1. SiH4/C54-TiSi2(001), clean surface, molecular adsorption, coverage 0.64 nm⁻²: r2SCAN+rVV10 (remark: the thin slab distorts; the surface is metastable, as it has a lower form) shortest bond from adsorbate Si to surface Ti 2.65 Å, shortest bond from adsorbate H to surface Ti 1.85 Å, largest change in Si-H bond length on adsorption 0.250 Å